Calculated properties

According to GW (G0W0 from r2SCAN), a neutral Cu interstitial in BeCu2Cl4 [I-42m] (35-atom cell) has a calculated energy of the lowest unoccupied state relative to the highest occupied state of 1.600 eV.

According to HSE06, Cs3ReO4 [Imm2] has a calculated energy of the lowest unoccupied state relative to the highest occupied state of 2.982 eV.

According to LDA, a Cd-on-Ag substitution (Cd_Ag) in AgHg2GaS4 [I-42m] (1 out of 4) has a calculated energy of the lowest unoccupied state relative to the highest occupied state of 0.000 eV.

At the rVV10 level, MoW5S3Te9 [P3] (close pair) shows a calculated energy of the lowest unoccupied state relative to the highest occupied state of 0.000 eV.

At the DD-r2SCANH level, a Mo-on-Mg substitution (Mo_Mg) in MgVO3 [Cmcm] (Mo doping level: 25%) shows a calculated energy of the lowest unoccupied state relative to the highest occupied state of 2.527 eV, a net spin magnetisation per cell of 6 Bohr magnetons and a max. atomic spin moment ms of 2.395 Bohr magnetons.

According to HSE06, a Co-on-Ru substitution (Co_Ru) in Y3RuO7 [C2221] (1 out of 4) (remark: not the ground state) has a calculated energy of the lowest unoccupied state relative to the highest occupied state of 1.687 eV, a net spin magnetisation per cell of 11 Bohr magnetons and a max. atomic spin moment ms of 1.827 Bohr magnetons.

According to HSE06, a neutral P interstitial in MgV2P2O10 [C2/m] (30-atom cell) has a calculated energy of the lowest unoccupied state relative to the highest occupied state of 0.000 eV, a net spin magnetisation per cell of 7 Bohr magnetons and a max. atomic spin moment ms of 1.965 Bohr magnetons.

According to HISS, Zn2V3O8 [C2/m] has a calculated energy of the lowest unoccupied state relative to the highest occupied state of 2.934 eV and a max. atomic spin moment ms of 0.869 Bohr magnetons.

At the rev-vdW-DF2 level, a neutral Hf-site vacancy (V_Hf) (site 5 of 5) in HfSSe [P3m1] (cell size N_atoms = 45) shows a calculated energy of the lowest unoccupied state relative to the highest occupied state of 0.194 eV.

According to PBE0, an Ag-on-Mg substitution (Ag_Mg) (site 3 of 3) in Mg5Zn3O8 [P2/m] (1 out of 10) has a calculated energy of the lowest unoccupied state relative to the highest occupied state of 1.861 eV, a net spin magnetisation per cell of 1 Bohr magnetons and a max. atomic spin moment ms of 0.464 Bohr magnetons.

At the HSE06 level, LiSn7Se8 [Fmmm] (close pair) shows a calculated energy of the lowest unoccupied state relative to the highest occupied state of 0.000 eV.

At the RS-DDH level, a neutral F-site vacancy (V_F) (site 2 of 2) in Li2PbF6 [R3] (cell size N_atoms = 36) shows a calculated energy of the lowest unoccupied state relative to the highest occupied state of 3.990 eV, a net spin magnetisation per cell of 1 Bohr magnetons and a max. atomic spin moment ms of 0.217 Bohr magnetons.

At the rev-vdW-DF2 level, an As-on-Se substitution (As_Se) (site 1 of 2) in PtSSe [C2/m] (1 out of 8) shows a calculated energy of the lowest unoccupied state relative to the highest occupied state of 0.000 eV.

At the optB86b-vdW level, a Sb-on-Ag substitution (Sb_Ag) in chalcopyrite AgAlS2 (1 out of 10) shows a calculated energy of the lowest unoccupied state relative to the highest occupied state of 0.872 eV.

According to HSE06+D3(BJ), an Al-on-Pt substitution (Al_Pt) (site 3 of 5) in Pt5S4Se5Te [P3m1] (1 out of 15) has a calculated energy of the lowest unoccupied state relative to the highest occupied state of 0.000 eV.

According to LDA, Sb substituting for P (next to 4 In) in In3Ga4P4As3 [R3m] (1 in 12) has a calculated energy of the lowest unoccupied state relative to the highest occupied state of 0.000 eV.

According to r2SCAN+D3(BJ), a P-on-Te substitution (P_Te) (site 2 of 5) in MgHg5SeTe5 [P1] (1 out of 15) has a calculated energy of the lowest unoccupied state relative to the highest occupied state of 0.000 eV.

According to HSE06, a Bi-on-Sb substitution (Bi_Sb) (next to 4 Ga) in Ga5AlAs4Sb2 [P3m1] (1 out of 8) has a calculated energy of the lowest unoccupied state relative to the highest occupied state of 0.172 eV.

At the GGA-PBEsol level, a neutral Sn vacancy (site 5 of 8) in Sn8Ge2S9Se [P1] (40-atom cell) shows a calculated energy of the lowest unoccupied state relative to the highest occupied state of 0.000 eV.

According to HISS, an Au-on-Zn substitution (Au_Zn) in ilmenite-type ZnTiO3 (1 out of 8) has a calculated energy of the lowest unoccupied state relative to the highest occupied state of 2.837 eV, a net spin magnetisation per cell of 1 Bohr magnetons and a max. atomic spin moment ms of 0.605 Bohr magnetons.

According to r2SCAN+D3(BJ)-ATM, a neutral P-on-Ge antisite (P_Ge) in Ca2GeP2 [Cmc21] (cell size N_atoms = 30) has a calculated energy of the lowest unoccupied state relative to the highest occupied state of 0.000 eV.

According to WC, Cs3CoCl5 [I4/mcm] has a calculated energy of the lowest unoccupied state relative to the highest occupied state of 0.855 eV.

At the r²SCAN level, In3Ga3Al2Sb8 [Cm] shows a calculated energy of the lowest unoccupied state relative to the highest occupied state of 0.096 eV.

According to r2SCAN+D3(BJ), a Cd-on-Ga substitution (Cd_Ga) (next to 4 Sb) in Ga7P2As2Sb3 [P1] (1 out of 14) has a calculated energy of the lowest unoccupied state relative to the highest occupied state of 0.000 eV.

According to WC, a neutral H interstitial (H_i) in In7GaSb8 [Pmm2] (cell size N_atoms = 32) has a calculated energy of the lowest unoccupied state relative to the highest occupied state of 0.000 eV.

At the HISS+SOC level, Ge substituting for Sn in stannite Cu2CdSnSe4 [I-42m] (1 in 4) shows a calculated energy of the lowest unoccupied state relative to the highest occupied state of 0.971 eV.

According to N12-SX, a C-on-N substitution (C_N) (site 3 of 3) in Ga4Al2N5P [R3] (1 out of 10) has a calculated energy of the lowest unoccupied state relative to the highest occupied state of 0.000 eV.

At the GGA-PBEsol level, YSb15 [R3m] shows a calculated energy of the lowest unoccupied state relative to the highest occupied state of 0.000 eV.

At the OFR2 level, As [P-3m1] shows a calculated energy of the lowest unoccupied state relative to the highest occupied state of 0.000 eV.

At the GGA-PBEsol level, Si substituting for Ge (site 2 of 2) in KNaAl2Ge2 [P4mm] (6.25% Si) shows a calculated energy of the lowest unoccupied state relative to the highest occupied state of 0.000 eV.

At the vdW-DF-cx level, ZrSnS3Se [C2/m] shows a calculated energy of the lowest unoccupied state relative to the highest occupied state of 0.000 eV.

According to r²SCAN, Se substituting for Te (site 4 of 5) in Hg3Zn2Te5 [Cm] (1 in 15) has a calculated energy of the lowest unoccupied state relative to the highest occupied state of 0.089 eV.